Calculated properties

Compound; Case; Functional; Remark; Quadrupole coupling C_Q of ⁷¹Ga [MHz]
InGaZnO4 (amorphous, low density, 5.53 g/cm³); "Ga atom (bonded to 4 O; 3.61 Å from the defect) at interstitial H (charge -1; as a hydroxyl; nearest metals Zn at 2.4 Å, Zn at 2.6 Å, In at 2.8 Å, Zn at 3.2 Å and In at 3.3 Å)"; HSE06 on r²SCAN geometries; "such values missed their lab check; a learned potential made the glass; metals trap two of the electrons, and in HSE06 such forms are almost never as stable as charge +1"; -25.3